Calculated properties

When Hf$_{3}$TiSe$_{8}$ (#1) is calculated with rVV10 (remark: doubtful: it includes the strain energy of another functional's geometry), the energy of mixing from HfSe2 and TiSe2 in the P21/c structure is 8.281 meV/atom.